4H-SiC (space group P63mc), Cl on C's site, 4H polytype, charge +2, spin 1/2, on the hexagonal site of C, about Cs symmetry, nucleus: C with 4 Si at 1.83 to 1.91 Å, 1.83 Å from the atom with the most spin by DD-PBE0 on HSE06 geometries -> carbon-13 contact hyperfine coupling 26.1 MHz, dipolar part of the ¹³C hyperfine interaction, (A∥ − A_iso)/2 1.56 MHz, site spin magnetisation (Voronoi-cell integration) 0.028 electrons